Computed values

When Sc3Al2InN6 (C2/m) is calculated with PBEsol, the mean distance from the In site to its 6 nearest neighbours is 2.283 Å.
We ran PBEsol on InSc5GaN7 (Cm) and found that its mean distance from the In site to its 6 nearest neighbours is 2.294 Å.
We ran PBE on Ni3Sn3In (Cm) and found that its mean distance from the In site to its 6 nearest neighbours is 2.759 Å.
We ran PBE+D3(BJ) on H3InO3 (P21/c) and found that its mean distance from the In site to its 6 nearest neighbours is 2.196 Å.
We ran LDA on YIn2AlN4 (P2/m) and found that its mean distance from the In site to its 6 nearest neighbours is 2.318 Å.
We ran PBEsol on YInAl2N4 (C2/m) and found that its mean distance from the In site to its 6 nearest neighbours is 2.307 Å.
We ran PBEsol on ordered InGa0.5Al0.5O3 (Cm) and found that its mean distance from the In site to its 6 nearest neighbours is 2.200 Å.
When ordered Ga0.5In0.5Sb (Cm) is calculated with PBE, the mean distance from the In site to its 6 nearest neighbours is 3.112 Å.